Q: What does DFT (PBEsol) give for tetragonal CoAg3Zn4 (P4/mmm)?
A: The lowest optical phonon at the zone centre (negative if imaginary) is 57.98 cm⁻¹, the resistivity from phonons at 300 K (in the basal plane) is 6.637 μΩ cm, the resistivity from phonons at 300 K (along c) is 6.416 μΩ cm, the electron-phonon coupling constant λ is 0.217 and the electrons' mean free path at 300 K is 17.47 nm.